{"compound": "LiCo2FeO4", "space_group": "I-42m", "method": "r2SCAN+U", "lowest optical vibration at Γ in either order [cm⁻¹]": 163, "spin-phonon shift at Γ [cm⁻¹]": 14}
{"compound": "LiMnCrO4", "space_group": "Imma", "method": "r2SCAN+U", "lowest optical vibration at Γ in either order [cm⁻¹]": 197, "spin-phonon shift at Γ [cm⁻¹]": 39}
{"compound": "MoCrLi2O4", "space_group": "Imma", "method": "r2SCAN+U", "lowest optical vibration at Γ in either order [cm⁻¹]": -50}